Computed values

According to PBEsol, TiCd (P4/nmm) has a resistivity times mean free path, ρλ (along c) of 19.74 10⁻¹⁶ Ω m².

At the PBE level, RuNiCu₃ (I4mm) (remark: doubtful) shows a resistivity times mean free path, ρλ (along c) of 19.29 10⁻¹⁶ Ω m².

According to PBEsol, HfZr₂N₃ (P3̄m1) has a resistivity times mean free path, ρλ (along c) of 7.958 10⁻¹⁶ Ω m².

At the PBE level, Pt₂Al₃ (P3̄m1) shows a resistivity times mean free path, ρλ (along c) of 27.85 10⁻¹⁶ Ω m².

At the PBEsol level, hexagonal close-packed calcium metal (starting from hexagonal close packing) shows a resistivity times mean free path, ρλ (along c) of 15.86 10⁻¹⁶ Ω m² and an energy relative to the fcc structure of -1.53 meV/atom.

At the PBEsol level, CaNi2As2 (I4/mmm) shows a resistivity times mean free path, ρλ (along c) of 8.861 10⁻¹⁶ Ω m².

According to PBEsol, VNb₂CN₂ (P3m1) (keeping the VW₂CN₂ lattice) has a resistivity times mean free path, ρλ (along c) of 29.02 10⁻¹⁶ Ω m².

At the PBE level, HfTi₂N₃ (P3̄m1) shows a resistivity times mean free path, ρλ (along c) of 9.092 10⁻¹⁶ Ω m².

At the PBEsol level, AuBi (P4/mmm) shows a resistivity times mean free path, ρλ (along c) of 8.966 10⁻¹⁶ Ω m².

At the AM05 level, niobium monophosphide (P6̄m2) shows a resistivity times mean free path, ρλ (along c) of 30.48 10⁻¹⁶ Ω m².

At the PBEsol level, ScNi2Si2 (I4/mmm) shows a resistivity times mean free path, ρλ (along c) of 6.441 10⁻¹⁶ Ω m².

According to PBEsol, hcp Ag (P63/mmc) has a resistivity times mean free path, ρλ (along c) of 8.721 10⁻¹⁶ Ω m².

According to PBE, Sc2BC2 (I4/mmm) has a resistivity times mean free path, ρλ (along c) of 10.33 10⁻¹⁶ Ω m².

At the PBEsol level, PtRhNiAl₃ (P3m1) shows a resistivity times mean free path, ρλ (along c) of 8.445 10⁻¹⁶ Ω m².

According to revPBE, hexagonal close-packed yttrium has a resistivity times mean free path, ρλ (along c) of 6.507 10⁻¹⁶ Ω m².

At the PBE level, yttrium nickel borocarbide (I4/mmm) (at a pressure of 6 GPa) shows a resistivity times mean free path, ρλ (along c) of 12.70 10⁻¹⁶ Ω m².

At the PBEsol level, TaNbMoP₃ (P6̄) shows a resistivity times mean free path, ρλ (along c) of 14.80 10⁻¹⁶ Ω m².

According to PBEsol, NiAs-type rhodium monotelluride has a resistivity times mean free path, ρλ (along c) of 7.861 10⁻¹⁶ Ω m².

At the PBEsol level, CaNi₂Si₂ (I4/mmm) shows a resistivity times mean free path, ρλ (along c) of 10.90 10⁻¹⁶ Ω m².

According to PBEsol, YPd2Si2 (I4/mmm) has a resistivity times mean free path, ρλ (along c) of 7.476 10⁻¹⁶ Ω m².

According to PBEsol, delafossite PtCoO₂ (remark: doubtful) has a resistivity times mean free path, ρλ (along c) of 5880 10⁻¹⁶ Ω m².

According to PBEsol, YNi₂Si₂ (I4/mmm) has a resistivity times mean free path, ρλ (along c) of 7.562 10⁻¹⁶ Ω m².

At the PBEsol level, LaMg2Ge2 (P-3m1) (on the lattice of LaAl2Ge2) shows a resistivity times mean free path, ρλ (along c) of 14.46 10⁻¹⁶ Ω m².

According to PBEsol, TiNiSi4 (P4/mmm) (on the lattice of CoNiSi4) has a resistivity times mean free path, ρλ (along c) of 8.810 10⁻¹⁶ Ω m².

According to PBE+D3(BJ), niobium(IV) selenide (P6₃/mmc) (at a pressure of 1 GPa) has a resistivity times mean free path, ρλ (along c) of 29.17 10⁻¹⁶ Ω m².

At the PBEsol level, AgCu₂Al₂ (R3m) shows a resistivity times mean free path, ρλ (along c) of 11.57 10⁻¹⁶ Ω m².

According to PBEsol, theta-Al₂Cu has a resistivity times mean free path, ρλ (along c) of 6.754 10⁻¹⁶ Ω m².

According to PBE, hcp elemental magnesium has a resistivity times mean free path, ρλ (along c) of 9.040 10⁻¹⁶ Ω m².

At the PBE level, CaPd2Si2 (I4/mmm) shows a resistivity times mean free path, ρλ (along c) of 11.71 10⁻¹⁶ Ω m².

At the PBEsol level, Cu₅Sn (P6̄m2) shows a resistivity times mean free path, ρλ (along c) of 9.415 10⁻¹⁶ Ω m².

According to PBE, PtAl₅ (P4/mmm) has a resistivity times mean free path, ρλ (along c) of 13.56 10⁻¹⁶ Ω m².

At the PBEsol level, Nb2Cr2CN (P4mm) shows a resistivity times mean free path, ρλ (along c) of 21.97 10⁻¹⁶ Ω m².